Within r2SCAN, cleavage fracture on a (111) plane decorated with Se_Al substitutional defects in Al [Fm-3m, no. 225] (selenium sheet concentration 3.63/nm², equivalent to 1 in every 4 primitive planar cells, neutral supercell, split at an interlayer distance of 2.30 Å) (remark: this method missed its lab check) is found to have a change in relaxed work of separation per Se atom (bulk-to-surface segregation energy, negative if embrittling) of -2.07 eV and a change in relaxed work of separation ΔW_sep/W_sep,0 relative to the pure crystal of -63.9 %.